Computed values

MgMn6Se5Te2 (R3m)
functional: MACE-MPA-0 (machine-learned potential)
remark: not the ground state
G_VRH: 14.44 GPa
isotropic Young's modulus in the Voigt–Reuss–Hill (VRH) scheme: 38.72 GPa
C11: 66.63 GPa
C12: 33.40 GPa
C13: 26.64 GPa
C33: 59.72 GPa

Sn4PbSeTe4 (Cm)
functional: PET-OMat-S (machine-learned potential)
G_VRH: 14.06 GPa
isotropic Young's modulus in the Voigt–Reuss–Hill (VRH) scheme: 36.14 GPa
Γ-point frequency of the computational cell's topmost phonon branch: 123.0 cm-1
ΔH_mix relative to Pb5SeTe4 (C2/m) and Sn5SeTe4 (C2/m): -1.101 meV/atom
ν_VRH: 0.285
polycrystalline P-wave velocity: 2.691 km/s

AlInNb2O8 (Cm)
functional: PET-OMAD-S (machine-learned potential)
G_VRH: 52.04 GPa
isotropic Young's modulus in the Voigt–Reuss–Hill (VRH) scheme: 141.3 GPa
Γ-point frequency of the computational cell's topmost phonon branch: 916.2 cm-1
ΔH_mix relative to AlNbO4 (C2/m) and InNbO4 (C2/m): 44.93 meV/atom
ν_VRH: 0.358
polycrystalline P-wave velocity: 6.979 km/s

Sn3Si2 (I41/amd)
functional: HISS
G_VRH: 41.74 GPa
isotropic Young's modulus in the Voigt–Reuss–Hill (VRH) scheme: 103.2 GPa
C11: 127.2 GPa
C12: 22.50 GPa
C13: 44.28 GPa
C33: 109.2 GPa

Hf3ZrO8 (P2/m)
functional: PET-OMat-S (machine-learned potential)
G_VRH: 96.16 GPa
isotropic Young's modulus in the Voigt–Reuss–Hill (VRH) scheme: 249.8 GPa
ν_VRH: 0.299
polycrystalline P-wave velocity: 6.408 km/s
vt (polycrystal): 3.432 km/s
Debye temperature derived from elastic moduli: 487.9 K

ZrTa2Mo6 (P-31m)
functional: PET-OMat-S (machine-learned potential)
G_VRH: 75.23 GPa
isotropic Young's modulus in the Voigt–Reuss–Hill (VRH) scheme: 201.5 GPa
C11: 314.1 GPa
C12: 159.3 GPa
C13: 168.5 GPa
C33: 264.6 GPa

Al5N2AsSb2 (Cm)
functional: PET-MAD-S 1.6 (machine-learned potential)
G_VRH: 46.63 GPa
isotropic Young's modulus in the Voigt–Reuss–Hill (VRH) scheme: 119.1 GPa
ν_VRH: 0.277
polycrystalline P-wave velocity: 5.911 km/s
vt (polycrystal): 3.282 km/s
Debye temperature derived from elastic moduli: 411.8 K

NaAgCdPbO4 (I-4)
functional: MACE-MPA-0 (machine-learned potential)
G_VRH: 15.60 GPa
isotropic Young's modulus in the Voigt–Reuss–Hill (VRH) scheme: 43.08 GPa
Γ-point frequency of the computational cell's topmost phonon branch: 490.8 cm-1
ΔH_mix relative to Ag2CdPbO4 (I-42m) and Na2CdPbO4 (I-42m): -4.419 meV/atom
ν_VRH: 0.381